Calculated properties

Calculations on monoclinic Sc₄YGd₃O₁₂ (Pm, No. 6) with DFT (r2SCAN) yield a hole mass (harmonic mean over directions) of 1.052 m_e, a shear modulus (Hill average) of 88.71 GPa, a Young's modulus (Hill average) of 228.1 GPa, a highest zone-centre vibration of the computed cell of 664.1 cm⁻¹, a largest spin moment on one atom of 6.917 μB and an energy of mixing from GdScO3 and YScO3 in the Pnma structure of 0.437 meV/atom.
With rev-vdW-DF2, we obtain for Ga4Ge4Te3S (Pm) a volume of 27.0 Å³ per atom.
With DFT-PBEsol, we obtain for trigonal Ag₂SrSeTe(112̄0) surface (P3m1, No. 156) (4.5 Å film) a surface energy of 0.37 J/m².
With HSEsol, we obtain for tetragonal Zn₃Au₄Ti (P4/mmm, No. 123) a density of states within about 0.4 eV of the Fermi level of 0.391 states/eV per atom.